Calculations on FeSb2F8 [C2/m] with r²SCAN+rVV10 yield a largest local spin magnetic moment μ_spin of 3.579 μB.
Calculations on Sc4RuIr3 [I4/mmm] with HSE12 yield a density of states N(E) averaged over approximately E_F ± 0.4 eV of 0.235 states/eV per atom.
Calculations on CdZn2HgSe4 [I-4] with Stillinger-Weber (force field) yield an atomic volume of 25.2 Å^3/atom.
With r2SCAN, we obtain for Bi_Ge in stannite-type HgCu2GeS4 (substitution level 1/4) a lattice parameter along the a axis of 5.540 angstrom, a unit-cell edge length c of 10.73 angstrom, an average distance from the impurity site to the 4 nearest atoms of 2.615 angstrom and a lattice volume change on a per-atom basis of 3.421 %.
Calculations on RbTlLiMnH6 [P3m1] with r2SCAN yield an atomic volume of 13.8 Å^3/atom.
Calculations on neutral Ga_Mg in GaIr2Mg2 [P4/mbm] (40 atoms per supercell) with vdW-DF-C09 yield a density of states N(E) averaged over approximately E_F ± 0.4 eV of 0.264 states/eV per atom.
With HISS+SOC, we obtain for the (11-20) facet of LuLiSTe [P3m1] (film thickness 6.1 Å) a CBM depth below vacuum of 2.77 eV.
Calculations on CrTi3N4 [Pmmm] with r2SCAN yield a density of states N(E) averaged over approximately E_F ± 0.4 eV of 0.405 states/eV per atom, a spin polarization near the Fermi level of 5.09 % and a largest local spin magnetic moment μ_spin of 2.365 μB.
With r²SCAN-L, we obtain for neutral Va_Ta in TaZr3C2N2 [R-3m] (32 atoms per supercell) a density of states N(E) averaged over approximately E_F ± 0.4 eV of 0.254 states/eV per atom.
With PBEsol, we obtain for Mn_Cr in Co3Cr [Pm-3m] (substitution level 1/8) a lattice parameter along the a axis of 3.443 angstrom, an average distance from the impurity site to the 12 nearest atoms of 2.443 angstrom and a lattice volume change on a per-atom basis of -0.148 %.
With PBEsol, we obtain for the (110) facet of CuAgHf2 [P4mm] (film thickness 7.0 Å) a surface formation energy of 1.91 J m-2.
With PET-MAD-S 1.6 (machine-learned potential), we obtain for the (100) surface of Al5As3Sb2 [Imm2] (8.3 Å film) a surface formation energy of 0.71 J m-2.
Calculations on B_O in Zr3MgO [Pm-3m] (substitution level 1/8) with HSE06 yield a theoretical ε(lowest unoccupied) − ε(highest occupied) of 0.000 eV.
Calculations on the (010) facet of Cr2FeSe4 [C2/m] (film thickness 7.2 Å) with PBEsol+DMFT yield a theoretical energy gap of 0.00 eV.
With PBEsol, we obtain for Cl_S in GaMo4Te4S4 [I-4m2] (substitution level 1/8) a spin polarization near the Fermi level of -4.52 %, a total spin magnetic moment of the cell of 0.849 μB and a largest local spin magnetic moment μ_spin of 0.167 μB.
Calculations on the (10-10) facet of Ni3Mg2As [P63/mmc] (film thickness 4.3 Å) with r2SCAN yield an E_vac − E_F of 4.00 eV.